Calculated properties

[hybrid DFT (HSE06)] cubic WNi₇ (space group Fm-3m, No. 225) (remark: doubtful): total magnetic moment per atom = 0.3 Bohr magnetons per atom
[DFT (LDA)] spinel cadmium gallium oxide (space group Fd-3m, No. 227), at 4 GPa (remark: doubtful): hole conductivity effective mass (directional harmonic mean) = 1.335 mₑ
[OFR2] tetragonal NiNbGe₂ (space group P4/nmm, No. 129), ferromagnetic configuration: DOS within ~0.4 eV of EF = 0.544 states/eV per atom, DOS spin polarization near EF = -13.99 %, maximum local spin moment = 0.327 μ_B
[HSE12s] CoRhNiAg (space group Cmm2): total magnetic moment per atom = 0.9 Bohr magnetons per atom
[DFT (r2SCAN)] rhombohedral Pb₄SrTe₅ (space group R-3m, No. 166), (0001) biaxial strain, ε = -0.8%: conduction-band effective mass = 0.20 mₑ
[r²SCAN+rVV10] orthorhombic TaNb₂WTe₈ (space group Imm2, No. 44): mass per unit volume = 8.154 g/cm^3, ⟨dNN⟩ = 2.769 angstrom, a = 3.668 angstrom, b = 27.49 angstrom, lattice parameter c = 6.347 angstrom, avg. NN distance at the Te site (3 neighbors) = 2.782 angstrom
[LC-ωPBE] triclinic InAl₃SbAs₃ (space group P1, No. 1): theoretical electronic band gap = 5.7 eV
[DFT (PBEsol)] BaZrPbO5 (space group C2/c): median photon energy of the optical transitions = 6.017 eV, hole conductivity effective mass (directional harmonic mean) = 0.699 mₑ